We ran DFT (PBEsol) on a slab cut parallel to the (100) plane of NbPt (approximately 9 Å thick) and found that its mean density of states in a window of roughly ±0.2 eV centred on EF is 1.027 states/eV per atom.
We ran DFT (PBEsol) on a Sb_Ge center in BaZrGeO5 (C2/c, No. 15) (1 out of 4) and found that its substitutional energy is 2.63 eV.
We ran r2SCAN meta-GGA on the TiAuAl(1 1 0) surface (F-43m, No. 216) (film thickness 8.5 Å) and found that its average nearest-neighbor distance is 2.564 Å, its film thickness t from the outermost nuclear positions is 6.411 Å and its minimum interatomic distance is 2.520 Å.
We ran DFT (PBEsol) on YbB12 (ytterbium dodecaboride) (Fm-3m, No. 225) and found that its formation energy from the elements is -0.22 eV atom⁻¹.
We ran HSE06 hybrid DFT on a neutral Co_N center in K2NaCoN6O12 (Fm-3, No. 202) (supercell of 44 atoms) and found that its theoretical widest gap in the density of states around EF is 2.821 eV, its theoretical E_LUMO − E_HOMO is 2.821 eV, its net spin magnetisation per cell is 2 μ_B and its highest spin magnetic moment among all atomic sites is 1.786 μ_B.
When the (11-20) surface of YAgSe2 (P-3m1) (12.1 Å film) is calculated with MS-PBEl (remark: doubtful: it includes the strain energy of another functional's geometry), the surface energy is 0.46 J/m².
When a neutral V_Pt center (site 3 of 4) in Pt4S2Se5Te (P3m1, No. 156) (relative to the pure elements, supercell of 36 atoms) is calculated with rVV10, the ΔEf is 2.89 eV.
We ran DFT (PBEsol) on a slab cut parallel to the (100) plane of ScHfCu (ca. 8 Å thick, outermost copper exchanged for gold) and found that its average nearest-neighbor distance is 2.759 Å, its separation of the outermost nuclei along the surface normal is 6.149 Å and its shortest interatomic distance between a substituted site and the remainder of the film is 2.798 Å.